Calculated properties

tetragonal HfSiO₄ (I4₁/amd, tetragonal), F interstitial defect (Fᵢ); HSE06 hybrid DFT; transition level above valence band (+2/+1): 0.71 eV; transition level below conduction band (+2/+1): 6.53 eV; transition level above valence band (+1/-1): 2.18 eV; transition level below conduction band (+1/-1): 5.05 eV
triclinic K₃AlP₂ (P1̄, triclinic), P interstitial (Pᵢ); r2SCAN+rVV10 with HSE06 band edges (remark: further charges may be stable); unpaired electrons (charge 0): 1; unpaired electrons (charge -1): 0.00
cubic ordered Ba₀.₂₅Sr₀.₇₅F₂ (Pm3̄m, cubic), Sr vacancy (V_Sr); r2SCAN with HSE06 band edges (remark: further charges may be stable); emission width at 300 K (electron capture at charge -1): 0.98 eV
rock-salt CdS, Cd interstitial (Cdᵢ); DD-RSH-CAM (remark: further charges may be stable); transition level above valence band (+2/+1): 1.56 eV; transition level below conduction band (+2/+1): 0.01 eV; transition level above valence band (+1/0): 1.57 eV; transition level below conduction band (+1/0): 0.00 eV